First-principles data

amorphous In2O3, In atom (bonded to 6 O; 2.69 Å from the defect) at interstitial H (charge -1; as a hydroxyl; nearest metals In at 2.6 Å, In at 2.7 Å, In at 2.8 Å, In at 2.9 Å and In at 3.0 Å) / HSE06 on r2SCAN geometries (remark: such values missed their lab check, which had only other elements; a learned potential made the glass; metals trap two of the electrons, and in HSE06 such forms are almost never as stable as charge +1; includes a lasting rearrangement of the glass) / quadrupole coupling C_Q of ¹¹⁵In: 160 MHz
amorphous oxide with a metal composition of In:Ga:Zn = 5:1:3, In atom (bonded to 6 O; 3.97 Å from the defect) at an O vacancy holding two H (charge +2; as one H on metal and a hydroxyl; the missing O was bonded to 2 In and 1 Zn; nearest metals In at 2.0 Å, In at 2.1 Å, Zn at 2.3 Å, In at 3.2 Å and Zn at 3.3 Å) / HSE06 on r2SCAN geometries (remark: such values missed their lab check, which had only other elements; a learned potential made the glass) / quadrupole coupling C_Q of ¹¹⁵In: 125 MHz
low-density amorphous structure of InGaZnO4 at 5.53 grams per cubic centimetre, In atom (bonded to 6 O at 2.05 to 2.37 Å), pristine, quenched model 7 / r2SCAN (remark: such values missed their lab check, which had only other elements; a learned potential made the glass) / quadrupole coupling C_Q of ¹¹⁵In: 245 MHz / field-gradient asymmetry η: 0.26
amorphous oxide with a metal composition of In:Ga:Zn = 4:2:3, In atom (bonded to 5 O; 3.35 Å from the defect) at an O vacancy (charge +2; the missing O was bonded to 1 In, 1 Ga and 1 Zn; nearest metals Zn at 2.2 Å, In at 2.2 Å, Ga at 2.3 Å, Zn at 3.3 Å and In at 3.4 Å) / r2SCAN (remark: such values missed their lab check, which had only other elements; a learned potential made the glass) / quadrupole coupling C_Q of ¹¹⁵In: 158 MHz / field-gradient asymmetry η: 0.69